Calculated properties

When ordered ScAl$_{0.5}$Ga$_{0.5}$ [P4/mmm, #123] is calculated with GGA-PBEsol, the cell volume per atom is 18.4 Å³/atom.